Simulation summary

When a Zr atom (bonded to O and 11 C) of gaseous methoxo(methyl)bis(methylcyclopentadienyl)zirconium (Zr(MeCp)2Me(OMe)) (isolated molecule) is calculated with RPBE ΔSCF on r²SCAN+rVV10 geometries (remark: its lab check passed, but lacked some of these elements; less sure for a transition metal in a compound), the core-level Zr 3d5/2 binding-energy shift (relative to Zr bonded to 4 Cl in gaseous ZrCl4) is -3.40 eV.

We ran r²SCAN ΔSCF on r²SCAN+rVV10 geometries on a surface Zr atom (bonded to 7 O; 2.0 Å below the surface's top heavy atom; one of 6 alike) of hydroxyl-covered monoclinic ZrO₂(1̄11) with a bridging OH density of 4.5 × 10¹⁴ cm⁻² (remark: its lab check passed, but had no case like this; less sure for a transition metal in a compound) and found that its core-level Zr 3d5/2 binding-energy shift (relative to the substrate's own line) is 0.14 eV, its initial-state part of the Zr 3d5/2 shift (relative to the substrate's own line) is 0.04 eV and its final-state (screening) part of the Zr 3d5/2 shift (relative to the substrate's own line) is 0.10 eV.